First-principles data

With PBE, we obtain for PbZrO3 [Amm2, no. 38] (+2% biaxial strain in the (001) plane, other dimensions held) a mean nearest-neighbour distance of 2.124 Å, a shortest bond length from Pb to its first coordination sphere of 2.364 Å and a maximum first-shell bond length around lead of 2.706 Å.